DFT results

| compound | space group | system | theory | remark | result |
|---|---|---|---|---|---|
| RuCuTi2 | P4/mmm, No. 123 | on the lattice of RuCuAl2 | DFT (PBEsol) | - | density of states within about 0.2 eV of the Fermi energy 0.882 states/eV per atom; average vF 2.793 10⁵ m/s; ħω_p (directional average) 4.442 eV; Drude plasma frequency for light polarized in the basal plane 4.143 eV; intraband plasma energy for polarisation parallel to the c axis 4.986 eV; ⟨ρλ⟩ (orientational average) 8.798 10⁻¹⁶ Ω m² |
| HfTiNb2Si4 | Pmmm, No. 47 | - | rev-vdW-DF2 | - | density of states within about 0.2 eV of the Fermi energy 0.521 states/eV per atom |
| CoCu2Al3 | P4/mmm, No. 123 | - | SCAN | - | density of states within about 0.2 eV of the Fermi energy 0.166 states/eV per atom; spin polarization P close to the Fermi level 24.27 %; highest spin magnetic moment among all atomic sites 0.855 μ_B |
| BiVTe4 | P2/m, No. 10 | -2.4% biaxial strain in the (001) plane | DFT (PBE) | - | density of states within about 0.2 eV of the Fermi energy 0.529 states/eV per atom; spin polarization P close to the Fermi level 34.91 %; highest spin magnetic moment among all atomic sites 1.091 μ_B |
| TaNbC2 | R-3m | +3% uniaxial strain along [11-20] | WC | - | density of states within about 0.2 eV of the Fermi energy 0.349 states/eV per atom; average vF 7.284 10⁵ m/s |
| ZnGeSe2 | P4mm | - | rVV10 | - | density of states within about 0.2 eV of the Fermi energy 0.251 states/eV per atom; average vF 5.432 10⁵ m/s |
| NbWCN | Pmm2, No. 25 | +1.5% shear strain between [001] and [010] | rev-vdW-DF2 | - | density of states within about 0.2 eV of the Fermi energy 0.116 states/eV per atom |
| AgGaSeTe | Fmmm | - | DFT (PBE) | - | density of states within about 0.2 eV of the Fermi energy 0.051 states/eV per atom |
| CoPtNi6 | P4/mmm, No. 123 | - | WC | - | density of states within about 0.2 eV of the Fermi energy 1.419 states/eV per atom; spin polarization P close to the Fermi level -72.01 %; highest spin magnetic moment among all atomic sites 1.793 μ_B |
| TiTaAl2 | Pmmm, No. 47 | at 1.5 GPa | DFT (PBE) | - | density of states within about 0.2 eV of the Fermi energy 0.646 states/eV per atom; average vF 4.107 10⁵ m/s |
| Fe2CoPd | P4/mmm, No. 123 | -3.6% biaxial strain in the (001) plane | RPBE | - | density of states within about 0.2 eV of the Fermi energy 0.880 states/eV per atom; average vF 3.074 10⁵ m/s; spin polarization P close to the Fermi level -64.46 %; highest spin magnetic moment among all atomic sites 2.846 μ_B |
| WMo | Cmmm, No. 65 | -1% biaxial strain in the (001) plane | DFT (PBEsol) | doubtful: the k-mesh, or the interpolation on it, may be too coarse | density of states within about 0.2 eV of the Fermi energy 0.563 states/eV per atom |
| PbFeO2 | P4/mmm, No. 123 | - | DFT (PBE) | - | density of states within about 0.2 eV of the Fermi energy 0.580 states/eV per atom; average vF 2.987 10⁵ m/s; spin polarization P close to the Fermi level -73.46 %; highest spin magnetic moment among all atomic sites 2.898 μ_B |
| Ru4IrNi3 | Fmm2, No. 42 | -2% biaxial strain in the (010) plane | DFT (PBE) | - | density of states within about 0.2 eV of the Fermi energy 1.341 states/eV per atom |
| LaNi4Cu | P-6m2 | - | DFT (r2SCAN) | - | density of states within about 0.2 eV of the Fermi energy 0.755 states/eV per atom; spin polarization P close to the Fermi level -55.36 %; highest spin magnetic moment among all atomic sites 0.293 μ_B |
| BiNb2AsS4 | P-3m1, No. 164 | - | DFT (PBE) | - | density of states within about 0.2 eV of the Fermi energy 0.290 states/eV per atom |
| TaSiC2 | R3m, No. 160 | - | SCAN | - | density of states within about 0.2 eV of the Fermi energy 0.373 states/eV per atom; average vF 3.711 10⁵ m/s |
| CoPt2NiAl4 | I4mm | +1% biaxial strain in the (001) plane | DFT (PBEsol) | - | density of states within about 0.2 eV of the Fermi energy 0.429 states/eV per atom; spin polarization P close to the Fermi level 2.90 %; highest spin magnetic moment among all atomic sites 0.638 μ_B; energy relative to the unstrained structure 0.957 meV per atom; average in-plane stress (tensile positive) 1.109 GPa |
| CaZn2Sb2 | P-3m1, No. 164 | -1.5% biaxial strain in the (0001) plane | DFT (PBE) | - | density of states within about 0.2 eV of the Fermi energy 0.019 states/eV per atom; energy relative to the unstrained structure 3.371 meV per atom; average in-plane stress (tensile positive) -1.347 GPa |
| δ-hafnium mononitride | - | +3% biaxial strain in the (001) plane, other dimensions held | DFT (PBE) | - | density of states within about 0.2 eV of the Fermi energy 0.331 states/eV per atom; average vF 10.03 10⁵ m/s; energy relative to the unstrained structure 40.15 meV per atom; average in-plane stress (tensile positive) 16.98 GPa |
| La2Ni2I | P-6m2, No. 187 | -2.25% biaxial strain in the (11-20) plane, other dimensions held | SCAN | - | density of states within about 0.2 eV of the Fermi energy 0.889 states/eV per atom |
| TaNbP2 | R-3m, No. 166 | - | TPSS | - | density of states within about 0.2 eV of the Fermi energy 0.734 states/eV per atom |
| ScTaCd2As2 | F222 | - | DFT (PBEsol) | - | density of states within about 0.2 eV of the Fermi energy 0.762 states/eV per atom |
| SnGeS4 | Cmmm | - | DFT (r2SCAN) | - | density of states within about 0.2 eV of the Fermi energy 0.117 states/eV per atom |